| Crystal | Symmetry | System | Functional | Remark | Isotropic HFCC of ²⁹Si [MHz] | ²⁹Si dipolar hyperfine coupling T (A∥ = a_iso + 2T) [MHz] |
|---|---|---|---|---|---|---|
| 4H-SiC | P63mc | silver dopant on a silicon site (AgSi), 4H polytype, charge 0, spin 3/2, on the hexagonal site of Si, about C3v symmetry, nucleus: Si with 4 C at 1.85 to 1.89 Å, 3.13 Å from the atom with the most spin, mean of 3 alike | hybrid DFT (HSE06) | the isotropic part lacks core polarization | 5.33 | -0.31 |
| Si-I | - | sulfur–platinum defect pair (SSi–PtSi), charge +1, spin 1/2, about C1 symmetry, nucleus: Si with 1 Pt at 2.33 Å and 3 Si at 2.34 to 2.41 Å, 2.33 Å from the atom with the most spin | DD-PBE0 on HSE06 geometries | the isotropic part lacks core polarization | -32.4 | -7.02 |